Task: estimate the r²SCAN result for Sr2Pd6ZnSi [C2/m].
Answer: maximum ρλ over the transport axes 31.0 ×10⁻¹⁶ Ω m²

Task: estimate the r²SCAN result for La2FeIr4Ge3 [P-4m2].
Answer: maximum ρλ over the transport axes 55.4 ×10⁻¹⁶ Ω m²

Task: estimate the r²SCAN result for V5Cr4Ga [P4/mmm].
Answer: maximum ρλ over the transport axes 127 ×10⁻¹⁶ Ω m²

Q: What does r²SCAN give for Y2NiPtAl4 [Amm2]?
A: The maximum ρλ over the transport axes is 33.9 ×10⁻¹⁶ Ω m².

Task: estimate the r²SCAN result for ScMgCu4Al2 [P4/mmm].
Answer: maximum ρλ over the transport axes 18.8 ×10⁻¹⁶ Ω m²

Task: estimate the r²SCAN result for LiSmSn2 [Cmcm].
Answer: maximum ρλ over the transport axes 65.8 ×10⁻¹⁶ Ω m²

Q: What does r²SCAN give for Na3CrZr2S6 [C2/m]?
A: The maximum ρλ over the transport axes is 236 ×10⁻¹⁶ Ω m² and the current spin polarization is -100 %.

Task: estimate the r²SCAN result for La8Ag2Au [C2/m].
Answer: maximum ρλ over the transport axes 29.8 ×10⁻¹⁶ Ω m²

Q: What does r²SCAN give for CaAs2 [Pnma]?
A: The maximum ρλ over the transport axes is 647 ×10⁻¹⁶ Ω m².

Task: estimate the r²SCAN result for Ca2Pt4CuGe3 [P-4m2].
Answer: maximum ρλ over the transport axes 31.3 ×10⁻¹⁶ Ω m²

Q: What does r²SCAN give for Y3FeC3 [Cmcm]?
A: The maximum ρλ over the transport axes is 49.7 ×10⁻¹⁶ Ω m².

Task: estimate the r²SCAN result for ZrTi2Co [Pnma].
Answer: maximum ρλ over the transport axes 29.9 ×10⁻¹⁶ Ω m²

Q: What does r²SCAN+rVV10 give for Y6AsTe3Se2 [C2/m]?
A: The maximum ρλ over the transport axes is 49.7 ×10⁻¹⁶ Ω m².

Q: What does r²SCAN give for Pd6PtZn [P4/mmm]?
A: The maximum ρλ over the transport axes is 8.16 ×10⁻¹⁶ Ω m² and the current spin polarization is 7 %.

Task: estimate the r²SCAN result for Sr2CaIr [Pnma].
Answer: maximum ρλ over the transport axes 41.9 ×10⁻¹⁶ Ω m²

Q: What does r²SCAN give for TiPdCd [P4/nmm]?
A: The maximum ρλ over the transport axes is 32.8 ×10⁻¹⁶ Ω m².

Q: What does r²SCAN give for MnRh [Cmmm]?
A: The maximum ρλ over the transport axes is 19.5 ×10⁻¹⁶ Ω m² and the current spin polarization is -17 %.

Task: estimate the r²SCAN result for Sr(BF4)3 [P63/m].
Answer: maximum ρλ over the transport axes 456 ×10⁻¹⁶ Ω m² and current spin polarization -100 %

Q: What does r²SCAN give for ScZr3N [P21/c]?
A: The maximum ρλ over the transport axes is 37.1 ×10⁻¹⁶ Ω m² and the current spin polarization is -14 %.

Task: estimate the r²SCAN result for Ba2Pt8As [Amm2].
Answer: maximum ρλ over the transport axes 36.8 ×10⁻¹⁶ Ω m²

Q: What does r²SCAN give for RhPt4Cu3 [I4/mmm]?
A: The maximum ρλ over the transport axes is 17.6 ×10⁻¹⁶ Ω m².

Q: What does r²SCAN give for Pd3Cu [I4/mmm]?
A: The maximum ρλ over the transport axes is 12.1 ×10⁻¹⁶ Ω m² and the current spin polarization is 13 %.

Q: What does r²SCAN give for Ta2Nb2C3 [C2/m]?
A: The maximum ρλ over the transport axes is 15.6 ×10⁻¹⁶ Ω m².

Task: estimate the r²SCAN result for Sc3Zr3CuTe2 [P-62m].
Answer: maximum ρλ over the transport axes 34.7 ×10⁻¹⁶ Ω m²

Q: What does r²SCAN give for U2RuC2 [I4/mmm]?
A: The maximum ρλ over the transport axes is 351 ×10⁻¹⁶ Ω m².

Q: What does r²SCAN give for SrInAlGe2 [P3m1]?
A: The maximum ρλ over the transport axes is 282 ×10⁻¹⁶ Ω m².

Q: What does r²SCAN give for Y2Rh2Ir3B4 [Fmmm]?
A: The maximum ρλ over the transport axes is 29.0 ×10⁻¹⁶ Ω m².

Q: What does r²SCAN give for Y6PdS4 [Cmcm]?
A: The maximum ρλ over the transport axes is 53.6 ×10⁻¹⁶ Ω m² and the current spin polarization is 2 %.

Q: What does r²SCAN give for Zr3Cu2Zn9 [Immm]?
A: The maximum ρλ over the transport axes is 29.6 ×10⁻¹⁶ Ω m².

Task: estimate the r²SCAN result for MgZrPt2Zn2 [P-3m1].
Answer: maximum ρλ over the transport axes 12.1 ×10⁻¹⁶ Ω m²

Task: estimate the r²SCAN result for HoAgSn [P63mc].
Answer: maximum ρλ over the transport axes 133 ×10⁻¹⁶ Ω m²

Task: estimate the r²SCAN result for YIrAsO [P4/nmm].
Answer: maximum ρλ over the transport axes 428 ×10⁻¹⁶ Ω m²